Cd1 Mg1 S3 Zn1 (P3m1, #156) | PBE+D3(BJ) | mean electron mass 0.19 m_e
51R-SiC (R3m, #160), +1% biaxial strain in the (0001) plane | GFN1-xTB (tight binding) | calculated smallest direct gap 3.015 eV; vs observed: unstrained SiC (3C, F-43m): smallest direct gap = 6.0 eV (298 K)
C1 N1 Ru1 V1 (P3m1, #156) | DFT-PBEsol | energy of formation -0.28 eV/atom
W2MoS6O3 (Cmmm) | DFT (LDA) (remark: doubtful: it includes the strain energy of another functional's geometry) | energy of formation -0.91 eV/atom
Te1 Zn1 (P6₃/mmc, #194) | PW91 | density of states within about 0.2 eV of the Fermi level 0.285 states/eV per atom | mean Fermi velocity 5.092 10⁵ m/s
Ag3 Bi2 Sc1 Se6 (P3̄m1, #164) | DFT-PBE | volume 24.3 Å³/atom
Ta3VSe10 (Cm), +1% biaxial strain in the (001) plane | DFT-PBEsol | volume 28.4 Å³/atom
PtPdAuIn (Pmm2), +1% biaxial strain in the (001) plane | DFT-PBE | volume 17.4 Å³/atom
Ge2 Mo1 Nb1 Si2 (Pm, #6), -1.5% biaxial strain in the (001) plane | DFT-PBEsol | density of states within about 0.4 eV of the Fermi level 0.316 states/eV per atom
Se1 Zr3 (P6₃22, #182) | DFT-PBEsol (remark: without LO-TO splitting) | top optical phonon 311 cm-1
2H-BaMnO₃ (P6₃/mmc, #194), +1.5% biaxial strain in the (0001) plane | DFT-PBEsol | lattice constant a 5.747 Å | lattice constant c 4.858 Å | density 5.743 g/cm³ | mean distance to the nearest neighbour 2.104 Å | shortest distance from Mn to its first shell of neighbours 1.910 Å | longest distance from Mn to its first shell of neighbours 1.910 Å; vs observed: unstrained BaMnO3 (hexagonal, P63/mmc): a = 5.699, c = 4.815 Å; unstrained BaMnO3 (β, hexagonal, P63/mmc): density = 6.11 g/cm³ (X-ray density)
In2AlPAs2 (Cm) | MS2 | mean electron mass 0.07 m_e
ordered WTe₀.₅Se₁.₅, nanosheet | DFT (r2SCAN) (remark: doubtful) | ionization energy 5.41 eV
Au1 Pd1 Sn8 (C222, #21), -2% biaxial strain in the (001) plane | DFT-PBEsol | density of states within about 0.2 eV of the Fermi level 0.385 states/eV per atom
ZrO2 (P42/nmc), at 6 GPa | DFT-PBEsol | lowest optical phonon at the zone centre (negative if imaginary) 146.2 cm⁻¹ | mean electronic relative permittivity 5.630 | long-wavelength refractive index (mean over directions) 2.373 | birefringence (extraordinary less ordinary index) -0.102; vs observed: ZrO2 (baddeleyite, P21/c) at ambient pressure: size of the birefringence = 0.07 (greatest minus least index); ZrO2 (tetragonal, P42/nmc): refractive index = 2.05 (film, visible region, approximate); ZrO2 (tetragonal, P42/nmc) at ambient pressure: electronic permittivity = 4.9 (orientation average)
RhNiAl2 (P4/mmm) | DFT-PBE | density of states within about 0.2 eV of the Fermi level 0.432 states/eV per atom | mean Fermi velocity 4.699 10⁵ m/s | shear modulus (Hill average) 77.86 GPa | Young's modulus (Hill average) 203.4 GPa | elastic constant C11 243.1 GPa | elastic constant C12 135.0 GPa